Calculated properties

| formula | symmetry | case | theory | result |
|---|---|---|---|---|
| bixbyite indium oxide | Ia-3 | (Vac_O + Vac_In) complex | HSE06 | binding energy Eb (positive means attraction) for Vac_In′′′ + Vac_O•• ⇌ (Vac_In-Vac_O)′ 3.12 eV |
| (1 0 0)-oriented monoclinic Ti2Mo2C3 surface | C2/m | outermost layer a half layer of C, subsurface TiMo | r2SCAN | work function φ 5.03 eV |